Computed values

diamond (C), silicon at a substitutional site (SiC), uncharged defects at 1E20/cm3, 300 K, relaxation-time approx. by r2SCAN + T-matrix and Boltzmann transport (remark: this method missed its lab check) → upper cutoff frequency for 50% of the cumulative phonon thermal conductivity 7.0 THz, phonon mean free path ℓ at which the normalised accumulated κ is 50% 1300 nm
diamond-cubic Ge [Fd-3m], Br on Ge's site, charge +1, no free-carrier scattering, 1e20 defects/cm³, 300 K, relaxation-time approximation by PBEsol (partly with r2SCAN force constants) + T-matrix and Boltzmann transport (remark: the same calculation in r2SCAN missed its lab check on dopants that give free carriers; rough, as its electronic state depends on the k-points; the host's gap nearly or wholly closes in this functional) → upper cutoff frequency for 50% of the cumulative phonon thermal conductivity 0.82 THz, phonon mean free path ℓ at which the normalised accumulated κ is 50% 870 nm
alpha-Al2O3, antimony on the aluminum site (SbAl), charge state -2, off-center Sb, free-carrier scattering neglected, defect concentration 1×10²⁰ cm⁻³, 300 K, RTA by HSE06 (partly with r2SCAN force constants) + T-matrix and Boltzmann transport (remark: the same calculation in r2SCAN missed its lab check on dopants that give free carriers; the defect's scattering is probably a little low; may not be converged in the phonon mesh; the change in the bonds probably reaches beyond the atoms calculated) → upper cutoff frequency for 50% of the cumulative phonon thermal conductivity 4.0 THz, phonon mean free path ℓ at which the normalised accumulated κ is 50% 34 nm
3C-SiC [F-43m], Cu on C's site, charge +3, Cu relaxed off the site, like an interstitial beside a vacancy, no free-carrier scattering, 1e20 defects/cm³, 300 K, relaxation-time approximation by r2SCAN + T-matrix and Boltzmann transport (remark: this method missed its lab check on dopants that give free carriers; the defect's scattering is probably a little low; may not be converged in the phonon mesh) → upper cutoff frequency for 50% of the cumulative phonon thermal conductivity 1.9 THz, phonon mean free path ℓ at which the normalised accumulated κ is 50% 3900 nm
zinc-blende AlP [F-43m], H on P's site, charge +2, H relaxed off the site, no free-carrier scattering, 1e20 defects/cm³, 300 K, relaxation-time approximation by r2SCAN + T-matrix and Boltzmann transport (remark: this method missed its lab check on dopants that give free carriers; the defect's scattering is probably a little low) → upper cutoff frequency for 50% of the cumulative phonon thermal conductivity 2.1 THz, phonon mean free path ℓ at which the normalised accumulated κ is 50% 260 nm
zinc-blende BP [F-43m], Hf on B's site, charge +1, Hf relaxed off the site, no free-carrier scattering, 1e20 defects/cm³, 300 K, relaxation-time approximation by PBEsol (partly with r2SCAN force constants) + T-matrix and Boltzmann transport (remark: the same calculation in r2SCAN missed its lab check on dopants that give free carriers; from a small supercell, whose images affect the defect strongly) → upper cutoff frequency for 50% of the cumulative phonon thermal conductivity 5.6 THz, phonon mean free path ℓ at which the normalised accumulated κ is 50% 63 nm
zinc-blende GaAs [No. 216], hafnium on the gallium site (HfGa), +1 charge state, 1 × 10²⁰ defects per cm³, at 300 K within the relaxation time approximation, excluding scattering by free carriers by PBEsol (partly with r2SCAN force constants) + T-matrix and Boltzmann transport (remark: the same calculation in r2SCAN missed its lab check on dopants that give free carriers; the defect's scattering is probably a little low; from a small supercell, whose images affect the defect strongly) → upper cutoff frequency for 50% of the cumulative phonon thermal conductivity 1.3 THz, phonon mean free path ℓ at which the normalised accumulated κ is 50% 110 nm
zinc-blende GeSi [No. 216], ruthenium on the germanium site (RuGe), BTE-RTA at 300 K, ordered configuration, neutral defect density 1 × 10^20 cm^-3 by r2SCAN + T-matrix and Boltzmann transport (remark: this method missed its lab check; the real, disordered material conducts heat much less well) → upper cutoff frequency for 50% of the cumulative phonon thermal conductivity 1.8 THz, phonon mean free path ℓ at which the normalised accumulated κ is 50% 930 nm
zinc indium gallium oxide ZnInGaO4 [No. 160], erbium on the gallium site (ErGa), BTE-RTA at 300 K, ordered configuration, neutral defect density 1 × 10^20 cm^-3 by PBEsol (partly with r2SCAN force constants) + T-matrix and Boltzmann transport (remark: the same calculation in r2SCAN missed its lab check; the real, disordered material conducts heat much less well) → upper cutoff frequency for 50% of the cumulative phonon thermal conductivity 1.3 THz, phonon mean free path ℓ at which the normalised accumulated κ is 50% 220 nm
β-Si3N4, iron on the silicon site (FeSi), 300 K, defect conc. 1E20/cm3, q = -1, 5 unpaired e⁻, relaxation-time approx., excl. free-carrier scattering by PBEsol (partly with r2SCAN force constants) + T-matrix and Boltzmann transport (remark: the same calculation in r2SCAN missed its lab check on dopants that give free carriers; the defect's scattering is probably a little low; leaves out scattering by the defect's spin or reorientation; this method makes the pure crystal's conductivity far too high) → upper cutoff frequency for 50% of the cumulative phonon thermal conductivity 3.1 THz, phonon mean free path ℓ at which the normalised accumulated κ is 50% 310 nm
wurtzite GaN [No. 186], antimony on the gallium site (SbGa), uncharged defects at 1E20/cm3, 300 K, relaxation-time approx. by r2SCAN + T-matrix and Boltzmann transport (remark: this method missed its lab check) → upper cutoff frequency for 50% of the cumulative phonon thermal conductivity 1.9 THz, phonon mean free path ℓ at which the normalised accumulated κ is 50% 400 nm
wurtzite AlN, gold on the aluminum site (AuAl), -2 charge state, 1 × 10²⁰ defects per cm³, at 300 K within the relaxation time approximation, excluding scattering by free carriers by r2SCAN + T-matrix and Boltzmann transport (remark: this method missed its lab check on dopants that give free carriers; the defect's scattering is probably a little low; may not be converged in the phonon mesh; rough, as an atom is too loosely held to be harmonic) → upper cutoff frequency for 50% of the cumulative phonon thermal conductivity 4.9 THz, phonon mean free path ℓ at which the normalised accumulated κ is 50% 120 nm
monoclinic HfO2 [P21/c], C on O's site, threefold O site, charge +4, C relaxed off the site, like an interstitial beside a vacancy, no free-carrier scattering, 1e20 defects/cm³, 300 K, relaxation-time approximation by r2SCAN + T-matrix and Boltzmann transport (remark: this method missed its lab check on dopants that give free carriers; the defect's scattering is probably a little low; the host's anharmonic force constants fit less well than usual) → upper cutoff frequency for 50% of the cumulative phonon thermal conductivity 2.0 THz, phonon mean free path ℓ at which the normalised accumulated κ is 50% 31 nm
magnesium oxide MgO [No. 225], fluorine in an interstitial position (F(i)), -1 charge state, 1 × 10²⁰ defects per cm³, at 300 K within the relaxation time approximation, excluding scattering by free carriers by HSE06 (partly with r2SCAN force constants) + T-matrix and Boltzmann transport (remark: the same calculation in r2SCAN missed its lab check on dopants that give free carriers; the defect's scattering is probably a little low; may not be converged in the phonon mesh) → upper cutoff frequency for 50% of the cumulative phonon thermal conductivity 6.7 THz, phonon mean free path ℓ at which the normalised accumulated κ is 50% 25 nm
wurtzite ZnO, vanadium on the zinc site, +3 charge state, 1 × 10²⁰ defects per cm³, at 300 K within the relaxation time approximation, excluding scattering by free carriers by PBEsol (partly with r2SCAN force constants) + T-matrix and Boltzmann transport (remark: the same calculation in r2SCAN missed its lab check on dopants that give free carriers; the defect's scattering is probably a little low) → upper cutoff frequency for 50% of the cumulative phonon thermal conductivity 1.5 THz, phonon mean free path ℓ at which the normalised accumulated κ is 50% 160 nm
rutile GeO2 [P42/mnm], N on O's site, neutral, 1 unpaired electron, 1e20 defects/cm³, 300 K, relaxation-time approximation by HSE06 (partly with r2SCAN force constants) + T-matrix and Boltzmann transport (remark: the same calculation in r2SCAN missed its lab check; leaves out scattering by the defect's spin or reorientation) → upper cutoff frequency for 50% of the cumulative phonon thermal conductivity 4.0 THz, phonon mean free path ℓ at which the normalised accumulated κ is 50% 70 nm